Computed values

| crystal | system | theory | remark | energy with respect to the mean of the two adjacent charge states (positive means this state is never stable) [eV] |
|---|---|---|---|---|
| a-InGaZnO4 | O vacancy holding two H (charge +1; as two H on metals; the missing O was bonded to 1 Ga and 2 Zn; nearest metals Zn at 1.7 Å, Zn at 2.6 Å, Ga at 3.5 Å, Zn at 3.5 Å and Zn at 3.5 Å) | DFT-HSE06 | not checked against measurements; a learned potential made the glass | 1.64 |
| amorphous Ga2O3 | O vacancy (charge +1; the missing O was bonded to 3 Ga; nearest metals Ga at 1.7 Å, Ga at 1.9 Å, Ga at 2.4 Å, Ga at 3.3 Å and Ga at 3.6 Å) | DFT-HSE06 | not checked against measurements; a learned potential made the glass | 0.71 |
| amorphous phase of In-Ga-Zn-O with 1:3:6 cation stoichiometry | O vacancy (charge +1; the missing O was bonded to 1 Ga and 3 Zn; nearest metals Zn at 1.8 Å, Zn at 2.1 Å, Zn at 2.3 Å, Ga at 2.7 Å and Zn at 2.9 Å) | DFT-HSE06 | not checked against measurements; a learned potential made the glass | 0.34 |
| non-crystalline Ga-Zn oxide of metal composition Ga:Zn = 1:1 | O vacancy holding one H (charge 0; as H on metal; the missing O was bonded to 1 Ga and 3 Zn; nearest metals Ga at 1.9 Å, Zn at 2.4 Å, Zn at 2.6 Å, Ga at 2.8 Å and Zn at 2.9 Å) | DFT-HSE06 | not checked against measurements; a learned potential made the glass | 1.72 |
| non-crystalline Ga-Zn oxide of metal composition Ga:Zn = 1:2 | O vacancy (charge +1; the missing O was bonded to 1 Ga and 2 Zn; nearest metals Ga at 1.7 Å, Zn at 2.0 Å, Zn at 2.3 Å, Ga at 3.2 Å and Ga at 3.5 Å) | DFT-HSE06 | not checked against measurements; a learned potential made the glass | 0.81 |